Compound  Symmetry  Functional  Result
C₄H₁₇B₁₁  P2₁/m, No. 11  r2SCAN+rVV10  electron effective mass 4.20 m_0
FrLi₂Bi  Pmmn, No. 59  r2SCAN+rVV10  bismuth electric field gradient (V_zz) 14.8 ×10²¹ V/m²; η_Q(Bi) 0.47; abs(C_Q) for Bi 151 MHz; highest pure quadrupole resonance frequency of bismuth 24.8 MHz